First-principles data

Pb₂ZrSnO₆ (No. 87), under 4 GPa pressure
functional: DFT-PBEsol
a-axis length: 5.698 Å
length of lattice vector c: 8.247 Å
density ρ: 8.936 g/cm3
mean nearest-neighbour distance: 2.162 Å
minimum first-shell distance around O: 2.048 Å
first-shell O bond distance (max.): 2.070 Å

ordered Mg₀.₂Cd₀.₈O (No. 8), under 2.5 GPa pressure
functional: DFT-PBEsol
a-axis length: 11.54 Å
lattice parameter b: 3.450 Å
length of lattice vector c: 8.544 Å
density ρ: 6.207 g/cm3
mean nearest-neighbour distance: 2.084 Å
minimum first-shell distance around Mg: 1.955 Å